B_1 on Zn(0001) by r2SCAN+rVV10 => distance to the nearest Zn atom (at the easiest hop's saddle) 1.96 Å, height above the clean surface's outermost atom (at the easiest hop's saddle) 0.86 Å, Bader charge (at the easiest hop's saddle) -0.52 e, magnitude of its Hirshfeld spin moment (at the easiest hop's saddle) 0.00 μB